Computed values

| Compound | Symmetry | Case | Functional | Remark | Be 1s ΔBE (initial state, defective minus perfect crystal, 3-atom average at 1.8 Å from the defect center) [eV] | Initial-state Be 1s core-level binding energy shift relative to the pristine crystal for an atom 1.9 Å from the defect center [eV] |
|---|---|---|---|---|---|---|
| wurtzite BeO | P63mc | vacancy of O next to interstitial H, charge +1 | r2SCAN | such values missed their lab check, which had only other elements; the H fills the vacancy; functionals differ on Be's initial-state shifts | 1.05 | 1.07 |